Formula; Symmetry; Case; Functional; Remark; (+/0) charge transition level above the VBM [eV]; (+/0) charge transition level below the CBM [eV]
MgZnO₂; Pmc2₁; Liᵢ, atomically ordered alloy; r2SCAN with HSE06 band edges + a hydrogenic model with r2SCAN's band mass; "a lower state may be missing; the host's gap may be too narrow"; 3.78; 0.08